Simulation summary

| Formula | Space group | System | Theory | Remark | Result |
|---|---|---|---|---|---|
| indium vanadate-V | - | chlorine on the oxygen site, on the 4g position, fractional coordinates 0.25, 0.12, 0.61 | r2SCAN with HSE06 band edges | further charges may be stable | emission width at 300 K (hole capture at charge 0) 0.51 eV |
| BaS2 (barium disulfide) | No. 15 | fluorine on the sulfur site, at the defect's most favorable μ limit | r2SCAN+rVV10 with HSE06 band edges | further charges may be stable | formation energy with Fermi level at valence band top (charge +1) 0.79 eV; formation energy with Fermi level at valence band top (charge -1) 2.65 eV |
| Mg2RuO4 (1 0 0) surface | No. 91 | terminated by half a plane of O, with 2 Mg beneath, from the bulk band edges | HSE06 | - | ionization potential 4.33 eV |
| Ce3Ga (1 1 0) surface | No. 221 | terminated by half a plane of Ce, with CeGa beneath | r2SCAN | - | outer atoms move out from slab middle (Ce) -0.60 Å |
| h-BN | P63/mmc | C on N's site | HSE06 | - | transition level above valence band (+1/0) 0.13 eV; transition level below conduction band (+1/0) 5.39 eV; transition level above valence band (0/-1) 2.50 eV; transition level below conduction band (0/-1) 3.02 eV |
| ordered Hf0.5Zr0.5O2 | No. 7 | magnesium on the hafnium site neighboring yttrium on the zirconium site, long-range-ordered alloy | HSE06 | shallow levels aren't counted | lowest stable charge -3 e |
| Ho2Ni2Pb (0 1 0) surface | No. 65 | terminated by half a plane of Pb, with Ho beneath | r2SCAN | - | work function 4.58 eV |
| CdIn2SnAs4 (0 0 1) surface | No. 121 | terminated by half a plane of In, with 2 As beneath | r2SCAN+rVV10 | - | tensile surface stress averaged over directions 0.4 N/m |
| La3Cu | Cmcm | (001) surface, ending in La over LaCu | r2SCAN | - | work function 2.85 eV |
| LaY7O12 | No. 15 | nitrogen on the oxygen site, crystallographic site 8f, atomic coordinates (0.11, 0.13, 0.76) | HSE06 | - | transition level above valence band (+3/+2) 1.21 eV; transition level below conduction band (+3/+2) 4.36 eV; transition level above valence band (0/-1) 2.42 eV; transition level below conduction band (0/-1) 3.15 eV |
| La2RuIr3P4 | P-4m2 | (001) surface, ending in half a plane of La over P | r2SCAN | - | work function 1.67 eV |
| Ba2Zn (1 0 1) surface | No. 139 | terminated by half a plane of Zn, with Ba beneath | r2SCAN+rVV10 | - | work function 2.75 eV |